transition-state theory on ωB97M-V//r2SCAN+rVV10 with a CCSD(T) cluster correction run on Si(111) capped by a monolayer of H, one on each topmost Si, etch step (*Si)SiH3 + HF(g) → *SiH + SiH3F(g) (HF breaking the last Si-Si back bond), 1.15 nm² surface cell (remark: r2SCAN+rVV10 missed its lab check on barriers) finished: log10 of the reaction rate per free site (s⁻¹) from the gas at 1 Torr and 25 °C = -24.2, log10 of the reaction rate per free site (s⁻¹) from the gas at 1 Torr and 250 °C = -12.7, log10 of the reaction rate per free site (s⁻¹) from the gas at 1 Torr and 600 °C = -6.5
transition-state theory on rev-vdW-DF2//r2SCAN+rVV10 run on amorphous SiO2 with 4.1 OH per nm², etch step (*O)3Si(OH) + SF4(g) → (*O)3SiF + SF3(OH)(g) (SF4 replacing OH), at a site where one Si atom starts bonded to O at 1.59, O at 1.61, O at 1.64, O at 1.65 Å, 1.45 nm² cell (remark: r2SCAN+rVV10 missed its lab check on barriers; one patch of a glass that a learned potential made; one site of one small amorphous model; the surface is metastable, as it has a lower form) finished: log10 of the reaction rate per free site (s⁻¹) from the gas at 1 Torr and 25 °C = -11.2, log10 of the reaction rate per free site (s⁻¹) from the gas at 1 Torr and 250 °C = -6.1, log10 of the reaction rate per free site (s⁻¹) from the gas at 1 Torr and 600 °C = -3.2, log10 of the surface reaction rate constant in s⁻¹ at 25 °C, from the adsorbed state = -6.8, log10 of the surface reaction rate constant in s⁻¹ at 250 °C, from the adsorbed state = 1.2, log10 of the surface reaction rate constant in s⁻¹ at 600 °C, from the adsorbed state = 5.5